First-principles data

Task: estimate the DFT (LDA) result for wurtzite CuH ((0001) biaxial strain, ε = -2.4%).
Answer: strain energy 4.551 meV/atom and average in-plane normal stress (+ tensile, − compressive) -4.114 GPa

Q: What does MACE-MPA-0 (machine-learned potential) give for wolframite InNbO4 (uniaxially strained by -1.6% along [100])?
A: The strain energy is 1.321 meV/atom and the σ (uniaxial, tension positive) is -2.062 GPa.

Q: What does EAM (force field) give for MoPt3Cu2 (P4/mmm) (ε_biax = +1% in the (001) plane, all other strains zero)?
A: The strain energy is 3.520 meV/atom and the average in-plane normal stress (+ tensile, − compressive) is 4.021 GPa.

Q: What does PET-OMat-S (machine-learned potential) give for beta-NiAs2 ((001) biaxial strain, ε = +2.25%)?
A: The strain energy is 7.492 meV/atom and the average in-plane normal stress (+ tensile, − compressive) is 3.061 GPa.

Task: estimate the SevenNet-l3i5 (machine-learned potential) result for Ba2LaTaO6 (R-3) ((11-20) biaxial strain, ε = -1%) (remark: doubtful: the cells may differ in a second way, such as a distortion that only some of them made, so their differences needn't come from the stated change).
Answer: strain energy 1.246 meV/atom and average in-plane normal stress (+ tensile, − compressive) -1.707 GPa

Q: What does MACE-MPA-0+D3(BJ) (machine-learned potential) give for C22H18N4O6S2 (P21/c) (uniaxially strained by +1.5% along [100])?
A: The strain energy is 0.310 meV/atom and the σ (uniaxial, tension positive) is 0.599 GPa.

Q: What does PET-OMat-S (machine-learned potential) give for Ti3VO8 (C222) ((100) biaxial strain, ε = -0.75%)?
A: The strain energy is 0.842 meV/atom and the average in-plane normal stress (+ tensile, − compressive) is -1.520 GPa.

Task: estimate the SevenNet-0 (machine-learned potential) result for Ca5Au4Mg (P4/mmm) (-1.2% uniaxial strain along [001]).
Answer: strain energy 0.282 meV/atom and σ (uniaxial, tension positive) -0.301 GPa

Q: What does MACE-MPA-0+D3(BJ) (machine-learned potential) give for wolframite-type GaTaO4 (P2/c) (+3% biaxial strain in the (001) plane)?
A: The strain energy is 18.53 meV/atom and the average in-plane normal stress (+ tensile, − compressive) is 8.490 GPa.

Task: estimate the N12 result for PbGe3Si14C2 (Pm) ((100) biaxial strain, ε = -2%).
Answer: strain energy 9.160 meV/atom and average in-plane normal stress (+ tensile, − compressive) -3.658 GPa

Q: What does EAM (force field) give for fcc Pt (-3.6% [001] uniaxial strain, lateral dimensions fixed)?
A: The strain energy is 19.74 meV/atom and the σ (uniaxial, tension positive) is -12.07 GPa.

Q: What does PET-OMat-S (machine-learned potential) give for FeSi-type CrSi ((110) biaxial strain, ε = -1.5%)?
A: The strain energy is 6.528 meV/atom and the average in-plane normal stress (+ tensile, − compressive) is -5.894 GPa.

Task: estimate the DFT (r2SCAN) result for ZnGeO3 ilmenite (sheared by +0.75% between the [0001] and [1-100] axes).
Answer: strain energy 0.062 meV/atom and shear stress 0.226 GPa

Q: What does CHGNet 0.3.0 (machine-learned potential) give for Ba2MnP2O8 (C2/m) ((001) biaxial strain, ε = +0.8%)?
A: The strain energy is 0.697 meV/atom and the average in-plane normal stress (+ tensile, − compressive) is 0.797 GPa.

Q: What does MACE-MPA-0+D3(BJ) (machine-learned potential) give for CsKI2O6 (Pm) ((001) biaxial strain, ε = -0.75%)?
A: The strain energy is 0.432 meV/atom and the average in-plane normal stress (+ tensile, − compressive) is -0.490 GPa.

Task: estimate the PET-OMat-S (machine-learned potential) result for SrCoPdO6 (P-31m) (uniaxially strained by +1% along [0001]).
Answer: strain energy 0.317 meV/atom and σ (uniaxial, tension positive) 0.715 GPa

Q: What does DFT (r2SCAN) give for Zr8V (I4/mmm) ((001) biaxial strain, ε = +1.5%) (remark: doubtful)?
A: The strain energy is 4.508 meV/atom.

Q: What does rev-vdW-DF2 give for Bi2Sb2STe5 (P2/m) ((001) biaxial strain, ε = +0.5%)?
A: The strain energy is 0.328 meV/atom and the average in-plane normal stress (+ tensile, − compressive) is 0.328 GPa.

Task: estimate the DFT (LDA) result for C8H10 (Pbca) ((100) biaxial strain, ε = -4.5%).
Answer: strain energy 1.686 meV/atom and average in-plane normal stress (+ tensile, − compressive) -0.767 GPa

Q: What does SevenNet-0 (machine-learned potential) give for NbVRu3Si2 (R3m) ((0001) biaxial strain, ε = +3%)?
A: The strain energy is 16.53 meV/atom and the average in-plane normal stress (+ tensile, − compressive) is 4.993 GPa.

Q: What does PET-OMat-S (machine-learned potential) give for ordered Hf0.2Ti0.8N (Immm) (+1% [010] uniaxial strain, lateral dimensions fixed)?
A: The strain energy is 1.550 meV/atom and the σ (uniaxial, tension positive) is 4.867 GPa.

Q: What does r2SCAN+D3(BJ) give for Ti3PtS8 (R-3m) (+1.5% biaxial strain in the (0001) plane)?
A: The strain energy is 3.756 meV/atom and the average in-plane normal stress (+ tensile, − compressive) is 2.217 GPa.

Task: estimate the PET-OMat-S+D3(BJ) (machine-learned potential) result for rhombohedral Bi2Se3 (R-3m) (-0.5% uniaxial strain along [11-20]).
Answer: strain energy 0.088 meV/atom and σ (uniaxial, tension positive) -0.225 GPa

Q: What does PET-OMAD-S (machine-learned potential) give for V2W2Mo3 (C2/m) (ε_biax = -2.25% in the (001) plane, all other strains zero)?
A: The strain energy is 27.76 meV/atom and the average in-plane normal stress (+ tensile, − compressive) is -14.05 GPa.

Q: What does PET-MAD-S 1.6 (machine-learned potential) give for LiMgIr4Sn4 (Pmm2) (+1.5% biaxial strain in the (001) plane, other dimensions held)?
A: The strain energy is 7.069 meV/atom and the average in-plane normal stress (+ tensile, − compressive) is 3.919 GPa.

Q: What does MACE-MPA-0 (machine-learned potential) give for Sr6AgIn (I4/mmm) (uniaxially strained by -0.75% along [110])?
A: The strain energy is 0.207 meV/atom and the σ (uniaxial, tension positive) is -0.206 GPa.

Task: estimate the PET-OMat-S (machine-learned potential) result for NaBrF2 (R-3m) ((0001) biaxial strain, ε = -2.4%).
Answer: strain energy 2.868 meV/atom and average in-plane normal stress (+ tensile, − compressive) -1.069 GPa

Q: What does DFT-PBEsol give for Pb3Hg2S2Te3 (Cm) (uniaxially strained by -0.8% along [010])?
A: The strain energy is 0.252 meV/atom and the σ (uniaxial, tension positive) is -0.319 GPa.

Q: What does DFT (LDA) give for hexagonal WO3 (P6/mmm) (+2% biaxial strain in the (11-20) plane)?
A: The strain energy is 19.22 meV/atom and the average in-plane normal stress (+ tensile, − compressive) is 10.12 GPa.

Task: estimate the PET-OMat-S (machine-learned potential) result for W2S3 (P21/m) (ε_biax = +1% in the (001) plane, all other strains zero).
Answer: strain energy 2.570 meV/atom and average in-plane normal stress (+ tensile, − compressive) 2.425 GPa

Task: estimate the PET-OMat-S (machine-learned potential) result for BaFeS2O8 (P-3m1) (+1.5% [0001] uniaxial strain, lateral dimensions fixed).
Answer: strain energy 0.732 meV/atom and σ (uniaxial, tension positive) 1.043 GPa

Q: What does hybrid DFT (HSE06) give for Ti2Cu3 (I4/mmm) (sheared by +1.5% between the [001] and [100] axes) (remark: doubtful)?
A: The strain energy is 0.737 meV/atom and the shear stress is 1.106 GPa.